Calculated properties

Within r²SCAN+rVV10, C(111) (Fd3̄m) deposited on Ga₂O₃(100) (C2/m) is found to have a smallest cross-interface atomic separation of 1.42 Å.
P4/mmm TiAl(001) on F-43m GaSb(100) was studied in r²SCAN+rVV10, where its smallest cross-interface atomic separation equals 2.67 Å and its interface dipole potential step ΔV equals 0.587 eV.
Ta₂Si(101) (I4/mcm) deposited on Li₂PdO₂(011) (Immm) was studied in r²SCAN+rVV10, where its smallest cross-interface atomic separation equals 1.89 Å and its interface dipole potential step ΔV equals 0.651 eV.
Ru(101̄0) (P6₃/mmc) deposited on C(111) (Fd3̄m), lattice match 3 was studied in r²SCAN+rVV10, where its smallest cross-interface atomic separation equals 2.03 Å.
Within r²SCAN+rVV10, Th(111) (Fm3̄m) deposited on 4H SiC(0001)A is found to have a smallest cross-interface atomic separation of 2.42 Å and an interface dipole potential step ΔV of -0.122 eV.
Within r²SCAN+rVV10, Mo₃Te₄(101̄1) (R3̄) deposited on AlInN₂(010) (Pmc2₁) [wurtzite (10-10)] is found to have a smallest cross-interface atomic separation of 2.15 Å and an interface dipole potential step ΔV of 0.485 eV.
Within r²SCAN+rVV10, Nb₃B₄(101) (Immm) deposited on Bi₂O₃(111̄) (P2₁/c) is found to have a smallest cross-interface atomic separation of 1.97 Å and an interface dipole potential step ΔV of 0.653 eV.
ZrC(100) (Fm3̄m) deposited on InP(110) (F4̄3m) was studied in r²SCAN+rVV10, where its smallest cross-interface atomic separation equals 1.85 Å and its interface dipole potential step ΔV equals -0.00421 eV.
Pt(100) (Fm3̄m) deposited on RbH(100) (Fm3̄m) was studied in r²SCAN+rVV10, where its smallest cross-interface atomic separation equals 1.60 Å and its interface dipole potential step ΔV equals 5.37 eV.
TaB₂(0001) (P6/mmm) deposited on LaGaO₃(110) (Pnma) was studied in r²SCAN+rVV10, where its smallest cross-interface atomic separation equals 1.92 Å and its interface dipole potential step ΔV equals 1.45 eV.
Cu₃Al(001) (Pmmn) deposited on WSe₂(0001) (P6₃/mmc) was studied in r²SCAN+rVV10, where its smallest cross-interface atomic separation equals 2.54 Å and its interface dipole potential step ΔV equals 0.458 eV.
F-43m CdSe(100) on Fd-3m Si(100) was studied in r²SCAN+rVV10, where its smallest cross-interface atomic separation equals 2.27 Å and its interface dipole potential step ΔV equals 0.513 eV.
Within r²SCAN+rVV10, DyH₂(111) (Fm3̄m) deposited on Nb₂O₅(001) (C2/c) is found to have a smallest cross-interface atomic separation of 2.09 Å and an interface dipole potential step ΔV of -2.18 eV.
Au(111) (Fm3̄m) deposited on TaRuSb(110) (F4̄3m) was studied in r²SCAN+rVV10, where its smallest cross-interface atomic separation equals 2.65 Å and its interface dipole potential step ΔV equals 1.07 eV.
PtTe₂(0001) (P3̄m1) deposited on AlInAs₂(100) (P4̄m2) [zincblende (110)] was studied in r²SCAN+rVV10, where its smallest cross-interface atomic separation equals 2.73 Å and its interface dipole potential step ΔV equals -0.130 eV.
Within r²SCAN+rVV10, AuSn₄(010) (Ccce) deposited on HfO₂(111̄) (P2₁/c) is found to have a smallest cross-interface atomic separation of 2.14 Å and an interface dipole potential step ΔV of 0.480 eV.
TaMoN(001) (P4/nmm) deposited on PbTe(100) (Fm3̄m) was studied in r²SCAN+rVV10, where its smallest cross-interface atomic separation equals 2.97 Å and its interface dipole potential step ΔV equals -0.901 eV.
Au(110) (Fm3̄m) deposited on CuInSe₂(110) (I4̄2d) was studied in r²SCAN+rVV10, where its smallest cross-interface atomic separation equals 2.50 Å and its interface dipole potential step ΔV equals 0.128 eV.
Im-3m Nb(110) on P63/mmc MgMoN2(10-10) was studied in r²SCAN+rVV10, where its smallest cross-interface atomic separation equals 2.24 Å and its interface dipole potential step ΔV equals 1.17 eV.
Ta₅N₆(0001) (P6₃/mcm) deposited on GeSe(100) (Pnma) was studied in r²SCAN+rVV10, where its smallest cross-interface atomic separation equals 2.59 Å and its interface dipole potential step ΔV equals 0.276 eV.
ScPt(110) (Pm3̄m) deposited on Na₂O(110) (Fm3̄m), lattice match 4 was studied in r²SCAN+rVV10, where its smallest cross-interface atomic separation equals 1.99 Å and its interface dipole potential step ΔV equals 2.46 eV.
Within r²SCAN+rVV10, P63/mmc NiAs(10-10) on C2/m Sb2AsS2(20-1) is found to have a smallest cross-interface atomic separation of 2.93 Å and an interface dipole potential step ΔV of 0.452 eV.
Within r²SCAN+rVV10, Au(111) (Fm3̄m) deposited on Ge(111) (Fd3̄m), lattice match 3 is found to have a smallest cross-interface atomic separation of 2.44 Å and an interface dipole potential step ΔV of 0.198 eV.
Within r²SCAN+rVV10, Pt(111) (Fm3̄m) deposited on BN(0001) (P6₃/mmc) is found to have a smallest cross-interface atomic separation of 3.18 Å and an interface dipole potential step ΔV of 0.973 eV.